{"formula": "W₂Al₃", "sg": "I4/mmm", "xc": "DFT-PBE", "density of states within about 0.2 eV of the Fermi level [states/eV per atom]": 0.494}